Computed values

revTPSS predicts that a neutral Al self-interstitial in Al3AsSb2 [P-4m2] (calculated in a cell of 24 atoms) (remark: doubtful) has a total spin moment per cell of 0.219 μ_B and a largest on-site spin moment of 0.008 μ_B.
revPBE gives the (11-20) surface of In2GaTe2Se [P3m1] (film thickness 8.4 Å) (remark: doubtful: it includes the strain energy of another functional's geometry) an E_surf of 0.04 J/m2.
DFT-PBEsol gives CsKS3 [Cmc21] an ε(0) of 7.7.
rVV10 predicts that neutral Nb on the W site in NbWSe2Te2 [P-6m2] (calculated in a cell of 24 atoms) (remark: doubtful: the average over energy may be far from the value at the Fermi level itself, and can even change the other way) has a density of states within about 0.4 eV of the Fermi energy of 0.639 states/eV per atom.
DFT-r2SCAN predicts that In5N2As3 [Cm] has a density of states within about 0.4 eV of the Fermi energy of 0.125 states/eV per atom.
DFT-PBE gives the (11-20) surface of indium gallium aluminum arsenide InGaAlAs3 [P3m1] (film thickness 6.2 Å) a CBM depth below vacuum of 4.74 eV.
DFT-HSE06 gives the yttrium scandium gallium nitride YScGa4N6 [Cm] a calculated maximum gap around the Fermi energy of 3.962 eV and a calculated gap between the highest occupied and lowest unoccupied levels of 3.962 eV.
DFT-PBE predicts that the (110) surface of chalcopyrite CuInS2 [I-42d] (7.9 Å film) has a CBM depth below vacuum of 4.42 eV. As measured, CuInS2 (chalcopyrite, I-42d) has an electron affinity of 4.04 eV.
rev-vdW-DF2 gives a neutral S vacancy defect in PdSeS [P2_1/c] (calculated in a cell of 24 atoms) an average nearest-neighbor outward relaxation at the defect site of -0.057 Å and a max. displacement of host atoms of 0.399 Å.
DFT-PBE gives the iridium palladium nickel germanide IrPd2NiGe2 [P4/nmm] (remark: doubtful: it includes the strain energy of another functional's geometry) a formation energy of -0.26 eV per atom.
DFT-PBEsol gives the (110) surface of HfZrC2 [P4/mmm] (4.6 Å film) a mean nearest-neighbour (NN) spacing of 2.203 Å, a slab thickness d between the centres of the outermost atoms of 2.232 Å and a shortest nearest-neighbor distance of 2.178 Å.
DFT-PBE predicts that the (100) surface of barium lanthanum gallium oxide BaLaGaO4 [I4mm] (film thickness 6.0 Å) has a mean nearest-neighbour (NN) spacing of 2.101 Å, a slab thickness d between the centres of the outermost atoms of 4.320 Å and a shortest nearest-neighbor distance of 1.902 Å.